Formula; Space group; Theory; Volume per atom [Å³ per atom]
Hf3Ir2PdZnIn2; Amm2, No. 38; MACE-MPA-0 (machine-learned potential); 18.3